La$_3$AuGa$_5$ in P$\bar{6}$2m / r²SCAN / D$_{calc}$ 7.629 g/cm3 / mean nearest-neighbour distance 2.912 Å / lattice parameter along the a axis 7.376 Å / lattice parameter c 4.445 Å / average nearest-neighbor distance at the 9-coordinate Au site 2.903 Å
LiNbIrGa in F$\bar{4}$3m / GGA-PBEsol / D$_{calc}$ 10.57 g/cm3 / mean nearest-neighbour distance 2.643 Å / lattice parameter along the a axis 6.103 Å / average nearest-neighbor distance at the 8-coordinate Ga site 2.643 Å
TaNbN$_2$ in P$\bar{3}$m1, +0.75% isotropic strain within the (11$\bar{2}$0) plane / GGA-PBEsol / mean atomic volume 11 Å3/atom
rhombohedral LaGaO$_3$ in R$\bar{3}$c, under 4.5 GPa pressure / SCAN0 / calculated lowest direct bandgap 7.108 eV; vs measured: LaGaO3 (orthorhombic perovskite, Pnma) at ambient pressure: band gap 4.4 eV